Simulation summary

formula, symmetry, functional, remark, result
NiSi2, Fm-3m, HISS, -, "near-Fermi-level density of states (DOS, window half-width ≈ 0.2 eV) 0.222 states/eV per atom; mean carrier speed at the Fermi energy 7.887 10⁵ m/s"
AgLiCdSiS4, I-4, DFT (r2SCAN), -, lowest zone-center optical phonon frequency (negative if imaginary) 47.60 cm-1; mean clamped-ion dielectric constant 5.079; static refractive index n(0) averaged over directions 2.254; Δn (ne − no) -0.056
Rb2MnBr4, I4/mmm, hybrid DFT (HSE06), not the ground state, computed band gap 3.6 eV
ordered LiZnAs0.5P0.5, Cm, DFT (r2SCAN), -, smallest first-neighbour distance of zinc 2.422 Å; first-shell Zn bond distance (max.) 3.063 Å